Calculated properties

We ran TASK on Cl-decorated O vacancy near the interface of amorphous HfO2 on amorphous In2O3 (2.0 Å deep in a-HfO2, measured from interface 1) (remark: one site in one model; shallow levels aren't counted; includes a wider rearrangement of the stack) and found that its stable charge state q at EF = EV (amorphous In2O3) is 3 e and its equilibrium defect charge in the n-type limit, EF = EC of amorphous In2O3 is 1 e.